First-principles data

At the r²SCAN level, rhombohedral potassium niobate [R3m, No. 160] shows a static dielectric constant of 33.8. In experiments on KNbO3 (Amm2), the static permittivity is 1000 (component relevant to r42).

According to r²SCAN, Cs2PtCl2Br2 [Pmm2, No. 25] has a static dielectric constant of 4.8.

According to GGA-PBEsol, Ti2GeO6 [P-31m, No. 162] has a static dielectric constant of 70.8.

At the GGA-PBEsol level, lithium vanadium fluoride (LiVF6) [C2/m, No. 12] (+2.4% [001] uniaxial strain) (remark: doubtful: two programs disagree under PBEsol) shows a static dielectric constant of 8.2.